First-principles data

amorphous InGaZnO4 (cooled at 270 K/ps), Ga atom (neighbours O at 1.84, 1.90 and 1.92 Å; H at 1.61 Å; nearest metal Zn at 3.08 Å; 1.62 Å from the defect) at an O vacancy holding two H (charge 0; as two H on metals; the missing O was bonded to 2 Ga and 1 Zn; nearest metals Zn at 1.8 Å, Ga at 2.0 Å, Ga at 2.2 Å, In at 3.6 Å and Zn at 3.7 Å)
functional: HSE06 ΔSCF on r²SCAN geometries
remark: not checked against measurements; a learned potential made the glass; includes a lasting rearrangement of the glass
Ga 2p binding energy relative to the average for gallium in the defect-free film: 0.05 eV